Crystal	Space group	Case	Theory	Result
ZrTa3C4	C2/m	-0.8% uniaxial strain along [100]	vdW-DF-cx	DOS near EF (about ±0.2 eV) 0.299 states/eV per atom
SnCo2Cr	Fm-3m	with the lattice vectors of CrRh2Sn	HSE06	DOS near EF (about ±0.2 eV) 0.375 states/eV per atom; spin polarisation near the Fermi level 3.29 %; maximum local spin moment 3.677 μB
Mn2Mo3Pt2Ni3	P4/mmm	-	PBEsol	DOS near EF (about ±0.2 eV) 0.867 states/eV per atom; spin polarisation near the Fermi level -8.35 %; G_Hill 111.1 GPa; Young's modulus (Voigt–Reuss–Hill average) 284.4 GPa; stiffness matrix element C11 397.8 GPa; stiffness matrix element C12 79.84 GPa
Ga3Ni4Ti	I4/mmm	-	BEEF-vdW	DOS near EF (about ±0.2 eV) 0.398 states/eV per atom